Within PBEsol, the (100) surface of Zr2IrZn [P21/m] (10.1 Å film) is found to have a DOS within ~0.2 eV of E_F of 0.797 states/eV per atom.
IrIn3 (110) [No. 62] (5.5 Å film) was studied in PBEsol, where its DOS within ~0.2 eV of E_F equals 0.486 states/eV per atom.
Within r2SCAN+SOC, HfAsP (100) [No. 129] (10.7 Å film) (remark: doubtful) is found to have a DOS within ~0.2 eV of E_F of 0.374 states/eV per atom.
Within LDA, HfAgZn (100) [No. 129] (7.8 Å film) is found to have a DOS within ~0.2 eV of E_F of 0.853 states/eV per atom.